An O atom (bonded to 3 In; 3.68 Å from the defect) at an O vacancy (charge 0; the missing O was bonded to 1 In, 1 Ga and 1 Zn; nearest metals Ga at 1.5 Å, Zn at 1.8 Å, In at 1.8 Å, In at 3.4 Å and Zn at 3.4 Å) in amorphous InGaZnO4 (cooled at 3 K/ps) was studied in r2SCAN meta-GGA (remark: such values missed their lab check; a learned potential made the glass), where its NQCC C_Q for ¹⁷O equals 4.06 MHz and its quadrupolar asymmetry parameter η_Q equals 0.42.